{"formula": "gas-phase dissociation TeCl(NHtBu)⁻ → Te(NHtBu) + Cl⁻", "xc": "ωB97M-V//ωB97X-D3(BJ)", "remark": "not checked against measurements", "fragmentation energy at 0 K [eV]": 0.64}
{"formula": "non-crystalline In-Ga oxide of metal composition In:Ga = 1:5", "case": "O atom (bonded to 1 In and 2 Ga at 1.84 to 2.14 Å) (the lower in coupling of 2 such), quenched, defect-free, sample ID 3", "xc": "r2SCAN with semicore states", "remark": "such values missed their lab check; a learned potential made the glass", "C_Q (e²qQ/h) of ¹⁷O [MHz]": 4.53}
{"formula": "a single Mn adatom on Fe(100)", "xc": "RPBE", "remark": "the same calculation in r2SCAN+rVV10 missed its lab check on barriers; functionals disagree on its spin", "Ea for hopping along the fast-diffusion direction [eV]": 0.134, "activation energy for adatom exchange with a surface atom [eV]": 0.377}
{"formula": "bare Ag(111) following nitrogen adsorption, 3.5 × 10¹⁴ cm⁻² N added", "case": "lateral cell area of 0.86 nm²", "xc": "r2SCAN+rVV10", "remark": "a rebuilt layer, which a real surface needn't reach", "number of broken back bonds per cell": 5}
{"formula": "CuAu-I ordered InGaAs2", "sg": "P-4m2", "case": "Sb on Ga's site, net spin 0 μB at charge +2 and 1 μB at charge +1", "xc": "HSE06 hybrid DFT", "remark": "such values missed their lab check", "photoluminescence linewidth at 0 K for recombination of a valence-band hole with the defect in charge state +1 [eV]": 0.13}
{"formula": "SiHCl3* → SiHCl2* + Cl* on tetragonal MoSi2(112), Si-terminated, 4.0 N(CH3)2 nm⁻² precoverage", "case": "simulation cell of 1.24 nm² in the surface plane", "xc": "rev-vdW-DF2", "remark": "the barrier may be too low, as DFT didn't follow the whole path", "Cl-Si bond length in the transition state (breaking bond) [angstrom]": 2.77, "modulus of the imaginary harmonic frequency of the transition structure on a rigid slab [cm^-1]": 153, "q_ads(TS), net Bader charge [e]": -0.69, "change in forward activation energy on including zero-point energy [eV]": -0.07}
{"formula": "*RhCl(CO)2 → *Rh(CO)2 + *Cl on Rh(211) predosed with silicon to 3.7 atoms nm⁻²", "case": "simulation cell of 1.07 nm² in the surface plane", "xc": "r2SCAN+rVV10//rev-vdW-DF2", "remark": "the same calculation in rev-vdW-DF2 missed its lab check on clean surfaces' barriers; no saddle, as the path falls straight to the products; the slab's lower magnetic state isn't used; the top lies below the separated reactants or products", "Ea,app along the proposed path (gas-phase reactant as reference) [eV]": -5.16}
{"formula": "amine-functionalized monoclinic HfO2(001) bearing 3.8 bridging NH2 and 3.8 bridging OH groups per square nanometer", "case": "O atom (bonded to N of the surface) of reacted O3 (split into HO2 (with H from the slab, on Hf) and H2NO (with NH2 from the slab, with no bond to the surface)), surface concentration Γ = 0.95 nm⁻²", "xc": "r2SCAN ΔSCF on r2SCAN+rVV10 geometries", "remark": "its lab check passed, but had no case like this; the surface is metastable, as it has a lower form; other products may be lower", "initial-state component of the O 1s binding energy shift with respect to the substrate line [eV]": 1.84}
{"formula": "the reaction MoH(Cp)* → Mo(Cp)* + H* on Si-terminated Mo5Si3(110)", "xc": "harmonic transition-state theory on r2SCAN+rVV10//rev-vdW-DF2", "remark": "the same calculation in rev-vdW-DF2 missed its lab check on barriers", "log10 k_fwd (s⁻¹) at 200 °C": 12.7, "log10 k_fwd (s⁻¹) at 300 °C": 12.8, "log10 k_fwd (s⁻¹) at 400 °C": 12.8, "base-10 logarithm of the per-site reverse rate constant in s⁻¹ at 300 °C and unit coverages": 11.8}
{"formula": "C-type Y2O3", "case": "(Si_Y + Ca_Y) complex, charge -1, spin 1/2, on the Y site with 6 O at a mean 2.28 Å and the Y site with 6 O at a mean 2.28 Å, about C1 symmetry, nucleus: Y with 6 O at 2.20 to 2.66 Å, with the most spin", "xc": "DD-PBE0 on HSE06 geometries", "remark": "hardly checked against measurements for such a metal; this charge is never the stable one; the orbital term is left out, and may be large; the isotropic part lacks core polarization", "⁸⁹Y isotropic hyperfine coupling constant [MHz]": -77.8, "axial component b of the ⁸⁹Y hyperfine tensor (where A∥ = a + 2b) [MHz]": -4.25}
{"formula": "m-ZrO2", "case": "(N_O + Ga_Zr) complex, charge +3, spin 1/2, on the O site with 3 Zr at a mean 2.09 Å, about C1 symmetry, nucleus: Zr with 7 O at 2.07 to 2.31 Å, 3.26 Å from the atom with the most spin", "xc": "r2SCAN on HSE06 geometries", "remark": "the isotropic part is numerically unsure by about 3 MHz; the isotropic part lacks core polarization; in a test radical the isotropic part was over 25% off the all-electron value", "a_iso(⁹¹Zr) [MHz]": -17.6}
{"formula": "polar Pca2₁ phase of ZrO2 with 3.12 cat.% Al and 3.12 cat.% V", "case": "no applied stress, random alloy modelled by one Zr30AlVO64 SQS, single-domain, axis convention: 1 the longest axis, 3 parallel to P on the fluorite-referenced branch", "xc": "r2SCAN+rVV10", "remark": "not checked against measurements", "33 component of the piezoelectric strain tensor d [pm/V]": -2.5, "31 component of the piezoelectric strain tensor d [pm/V]": -5.9, "32 component of the piezoelectric strain tensor d [pm/V]": -2.9, "15 component of the piezoelectric strain tensor d [pm/V]": -6.8, "24 component of the piezoelectric strain tensor d [pm/V]": 13.3, "effective piezoelectric coefficient d33,f of a clamped film along c [pm/V]": -4.93}